Calculated properties

Crystal  System  Functional  Remark  BE(Co 2p3/2) relative to the Fermi edge with single-line experimental calibration [eV]
adsorbate-free Co (0001) facet  surface Co atom (bonded to 9 Co, and to W of the adsorbate; 0.1 Å above the adsorbate-free surface's top heavy atom) beside reacted W(CO)6 (split into C5O5W (on Co) and CO (on Co)), surface coverage 1.19 nm⁻²  RPBE ΔSCF on r2SCAN+rVV10 geometries  its lab check passed, but had no case like this; its calibration, in a metal, may not carry over; other products may be lower; about the mean of a spin-split line  778.12
bare CoSi₂(111) slab whose topmost trilayer is Si–Co–Si  surface Co atom (bonded to 7 Si, and to Cl of the adsorbate; 0.5 Å below the adsorbate-free surface's top heavy atom) beside reacted WCl5 (split into Cl2W (on Co and Si), 2 × Cl (on Si) and Cl (on Co and Si)), surface coverage 0.91 nm⁻²  PBEsol ΔSCF on r2SCAN+rVV10 geometries  its lab check passed, but had no case like this; its calibration, in a metal, may not carry over; other products may be lower  778.40